Simulation summary

Q: What does r2SCAN give for ordered GaP0.25As0.75 in I-42m, No. 121?
A: The ρ is 5.025 g/cc, the mean NN distance is 2.403 Å, the unit-cell parameter a is 5.611 Å, the c is 11.22 Å and the ⟨d⟩ from the Ga site to its 4 NNs is 2.430 Å.

Task: estimate the r2SCAN result for Ag4Pd4Ge in I4/mmm, No. 139.
Answer: ρ 10.76 g/cc, mean NN distance 2.682 Å, unit-cell parameter a 8.198 Å, c 4.269 Å and ⟨d⟩ from the Pd site to its 12 NNs 2.850 Å